H2 on N(CH3)2-precovered Mo(110) (2.7 N(CH3)2/nm²), slab area 1.12 × 10⁻¹⁴ cm² per cell
functional: optB88-vdW//rev-vdW-DF2
remark: the same calculation in rev-vdW-DF2 missed its lab check on clean surfaces; an adsorbed state may be short-lived
adsorption energy ΔE_ads (exothermic negative): -0.35 eV

trisilylamine adsorbed on bare TiN(111), ending in Ti, non-dissociative adsorption, θ = 1.08 nm⁻²
functional: vdW-DF2
remark: the same calculation in r2SCAN+rVV10 missed its lab check; may include a change of the slab's magnetic state; at best metastable, as a reacted form is lower in r2SCAN+rVV10
adsorbate binding energy Eb (more negative = stronger binding): -4.38 eV

clean Ta(110) surface with adsorbed methanol, non-dissociative adsorption, θ = 0.81 nm⁻²
functional: RPBE
remark: the same calculation in r2SCAN+rVV10 missed its lab check; at best metastable, as a reacted form is lower in r2SCAN+rVV10
adsorbate binding energy Eb (more negative = stronger binding): -0.34 eV

Si(nPr)Cl3 adsorbed on Ru(0001), with a quarter layer of O in hcp hollows (2×2), non-dissociative adsorption, θ = 0.99 nm⁻²
functional: rev-vdW-DF2
remark: not checked against measurements; at best metastable, as a reacted form is lower in r2SCAN+rVV10
adsorbate binding energy Eb (more negative = stronger binding): -0.92 eV